the transition state of the gas-phase oxidative addition Rh(Me-amd)(CO)2 + HI → RhH(Me-amd)I(CO)2, singlet path; Me-amd: N,N'-dimethylacetamidinate
functional: ωB97X-D3(BJ)
length of the I-H bond being cleaved: 1.93 Å
I-H Mayer bond order (breaking bond): 0.43
length of the forming Rh–I bond: 2.88 Å
Mayer bond order of the forming Rh-I bond: 0.61
length of the forming Rh–H bond: 1.62 Å
Mayer bond order of the forming Rh-H bond: 0.52

gas-phase oxidative addition Cu(hfac) + HI → CuH(hfac)I, hfac: hexafluoroacetylacetonate
functional: ωB97X-D3(BJ)
remark: a species has a lower, rearranged form; a species is a high-lying triplet, not what would really form
I–H distance in the product (broken bond): 2.61 Å
MBO of the broken I–H bond in the product: 0.11
r(Cu–I) for the bond formed in the product: 2.52 Å
product Mayer bond order for the newly created Cu–I bond: 0.82
r(Cu–H) for the bond formed in the product: 1.62 Å
product Mayer bond order for the newly created Cu–H bond: 0.68

gas-phase oxidative-addition pathway from Ru(CH$_2$CHCH$_2$)$_2$ + HI to RuH(CH$_2$CHCH$_2$)$_2$I
functional: ωB97X-D3(BJ)
remark: a species has a lower, rearranged form
I–H distance in the product (broken bond): 2.93 Å
MBO of the broken I–H bond in the product: 0.04
r(Ru–I) for the bond formed in the product: 2.63 Å
product Mayer bond order for the newly created Ru–I bond: 0.90
r(Ru–H) for the bond formed in the product: 1.52 Å
product Mayer bond order for the newly created Ru–H bond: 0.92